Simulation summary

Within r2SCAN, CuGeMn2O6 in No. 146 is found to have a calculated density of 5.709 g/cm^3, an average nearest-neighbor distance of 1.912 angstrom, a cell length a of 4.983 angstrom, a c lattice constant of 13.88 angstrom and a mean bond length at the Mn site for 6-fold coordination of 2.003 angstrom.

Within r2SCAN+D3(BJ), a Sn-on-Bi substitution (site 4 of 4) in ordered Bi2S0.5Te2.5 in No. 1 (1 of 12 replaced) (remark: doubtful) is found to have a substitution energy of 0.22 eV.

Within PET-OMAD-S (machine-learned potential), C4SiTa2Ti in No. 156 is found to have a C44 of 60.48 GPa, a VRH Poisson's ratio of 0.326, a polycrystalline longitudinal sound velocity of 6.159 km s⁻¹, a polycrystalline shear wave velocity of 3.128 km s⁻¹ and a θD from elastic constants of 446.0 K.

Within PBEsol+SOC, Co2Fe in No. 12 is found to have a magnetic moment of 2.00 Bohr magnetons per atom.

Within PBEsol+D3, the (100) surface of MgZn2Se3 in I-4m2 (10.1 Å film) is found to have a VBM depth below vacuum of 5.92 eV.

Ga3Pt3Sc(10-11) in No. 148 (11.0 Å thick) was studied in HISS, where its mean density of states in a window of roughly ±0.2 eV centred on EF equals 0.288 states/eV per atom.

Within TPSS, a neutral O vacancy (next to 1 P) in SrBPO5 in P3121 (24-atom cell, from the pure elements) (remark: doubtful: it includes the strain energy of another functional's geometry) is found to have an E_form of 4.09 eV.

Within HSE06, CaMg2V2O8 in R3m is found to have an optical absorption threshold at 10 per micron of 5.188 eV, a reflectance (589 nm) of 10.82 %, a n at 589 nm of 1.980, an optical extinction coefficient at a wavelength of 589 nm of 0.000, a n at 193 nm of 2.129 and an optical extinction coefficient at a wavelength of 193 nm of 0.787.